First-principles data

We ran r²SCAN on cubic CdZn3Se4 (space group P-43m) and found that its electron DOS mass m_de is 0.12 m₀, its conduction-band effective DOS at 300 K is 1.1e+18 cm^-3, its gap to the next-higher conduction band is 1.76 eV, its effective mass of holes is 0.75 m₀, its m_h* (DOS) is 2.2 m₀ and its valence band effective density of states N_v at 300 K is 8.3e+19 cm^-3.
We ran r2SCAN+rVV10 on trigonal bismuth telluride (Bi2Te3) (space group P-3m1) and found that its electron effective mass in the ab plane is 0.13 m₀ and its electron effective mass along the c axis is 0.75 m₀. Experiment gives Bi2Te3 (R-3m) an electron mass of 0.06 m_e (in the basal plane, cyclotron mass, B parallel to c). Experiment gives Bi2Te3 (tetradymite, R-3m) an electron mass of 0.58 m_e (density-of-states).
We ran r2SCAN+U on Cs2U(BO3)2 (space group R-3m) and found that its B 2p electron count per atom (filled states) is 1.0, its normalized first moment of the occupied B 2p projected density of states about the VBM is -5.94 eV, its O 2p electron count per atom (filled states) is 4.9 and its normalized first moment of the occupied O 2p projected density of states about the VBM is -4.36 eV.
We ran r²SCAN on orthorhombic La2Ni4Cu5 (space group Fmmm) and found that its La 5d electron count per atom (filled states) is 2.5, its mean energy of the filled lanthanum 5d states measured from the Fermi level is -2.70 eV, its La 4f electron count per atom (filled states) is 0.2, its mean energy of the filled lanthanum 4f states measured from the Fermi level is -1.79 eV, its Ni 3d electron count per atom (filled states) is 8.9 and its mean energy of the filled nickel 3d states measured from the Fermi level is -1.45 eV.
When monoclinic Rb2Os3O5Cl7 (space group C2/c) is calculated with HSE06, the maximum magnitude of the atomic-sphere moment μ(O) is 0.34 μB and the maximum magnitude of the atomic-sphere moment μ(Os) is 0.30 μB.
When tetragonal Tl9SmTe6 (space group I4/m) is calculated with r2SCAN+rVV10 shifted to the HSE06 gap, the refractive index at 589 nm (E ⊥ c) is 5.29 and the index of refraction along c at a wavelength of 589 nm is 5.52.
When orthorhombic indium monofluoride (InF) (space group Pnma) is calculated with r2SCAN+rVV10, the 5s-projected local density of states at the Fermi level per eV per indium atom is 0.029, the 5p-projected local density of states at the Fermi level per eV per indium atom is 0.096 and the 2p-projected local density of states at the Fermi level per eV per fluorine atom is 0.012.
We ran r2SCAN+rVV10 on tetragonal La5IrS4 (space group I4/m) (remark: metallic, and in good metals electrons carry most of the heat) and found that its K/μ is 2.29, its longitudinal speed of sound is 4.33 km s⁻¹, its sound velocity v_T (shear mode) is 2.27 km s⁻¹, its mean acoustic wave velocity is 2.54 km s⁻¹, its θ_D is 256 K and its minimum lattice thermal conductivity κ_min is 0.57 W/m-K.